Computed values

Crystal; Case; Theory; Remark; Standard deviation σ of the entire In, Ga and H hyperfine pattern in ESR [mT]; Overall ESR hyperfine broadening from In, Ga and H nuclei (standard deviation σ, single dominant nucleus excluded) [mT]; Normalized participation ratio of the spin density (~170-atom cell)
InGaZnO₄ in a low-density amorphous state at 5.24 g/cm³; "O vacancy holding one H (charge 0; as H on metal; the missing O was bonded to 1 In, 1 Ga and 1 Zn; nearest metals Ga at 1.9 Å, Zn at 2.3 Å, In at 2.3 Å, Zn at 2.7 Å and In at 3.2 Å)"; LAK on r2SCAN geometries; "not checked against measurements; a learned potential made the glass; it may ionize in a larger cell; this form is never the stable one in HSE06"; 720.1; 11.0; 0.025